Simulation summary

When holes in Ba<sub>6</sub>AsP<sub>3</sub> (R3, No. 146) is calculated with HSE06+SOC, the peak thermoelectric power factor per relaxation time at 300 K is 17 ×10¹⁰ W/(m K² s), the peak thermoelectric power factor per relaxation time at 600 K is 24 ×10¹⁰ W/(m K² s) and the peak thermoelectric power factor per relaxation time at 900 K is 27 ×10¹⁰ W/(m K² s). When Cs3VO(CO3)(O2)2 (Cm) is calculated with r2SCAN (remark: signs depend on the cell's orientation), the d<sub>31</sub> (SHG) is 2.37 pm/V, the d<sub>13</sub> (SHG) is 1.55 pm/V, the d<sub>11</sub> (SHG) is 1.26 pm/V, the d<sub>12</sub> (SHG) is -1.22 pm/V, the d<sub>32</sub> (SHG) is 0.75 pm/V and the d<sub>33</sub> (SHG) is 0.30 pm/V. We ran r2SCAN on double perovskite Sr2CdWO6 (P21/c) and found that its wavenumber of the most intense infrared band is 578 1/cm, its maximum IR mode intensity is 1347 km/mol, its combined IR intensity of all vibrational modes is 10400 km/mol and its highest infrared-active longitudinal optical mode frequency is 729 1/cm. When electrons in Sc<sub>6</sub>WO<sub>12</sub> (R-3, No. 148) is calculated with r²SCAN+SOC (remark: The electrons are so heavy that they may hop rather than move in bands, which the calculation assumes), the peak thermoelectric power factor per relaxation time at 300 K is 4.5 ×10¹⁰ W/(m K² s), the peak thermoelectric power factor per relaxation time at 600 K is 3.2 ×10¹⁰ W/(m K² s) and the peak thermoelectric power factor per relaxation time at 900 K is 2.9 ×10¹⁰ W/(m K² s). We ran r2SCAN on PdF4 (Fdd2) and found that its ε<sub>∞</sub> is 4.04, its vibrational part of the static dielectric constant is 0.86, its refractive index is 2.01, its double refraction is 0.310, its sub-bandgap reflectance is 0.113 and its α<sub>el</sub> is 7.51 Å³ per formula unit. When MnCr<sub>2</sub>F<sub>8</sub> (I-42m, No. 121) (temperature: 300 K) is calculated with r²SCAN+U, the cubic force at classical thermal amplitudes (% of harmonic) is 17, the four-phonon scattering as a percentage of all scattering of heat-carrying phonons is 12 and the coherence contribution to lattice thermal conductivity in percent is 10. When Er3CuGeS7 (P63) is calculated with r2SCAN, the one-dimensional rms displacement of Er atoms at 298 K is 0.092 Å, the one-dimensional rms displacement of Cu atoms at 298 K is 0.112 Å, the one-dimensional rms displacement of Ge atoms at 298 K is 0.081 Å and the one-dimensional rms displacement of S atoms at 298 K is 0.089 Å. We ran r2SCAN on CsCl-type LuHg (Pm-3m, No. 221) and found that its critical temperature T<sub>c</sub> (Coulomb pseudopotential μ* = 0.10) is 0.46 K and its critical temperature T<sub>c</sub> (Coulomb pseudopotential μ* = 0.16) is 0.00 K.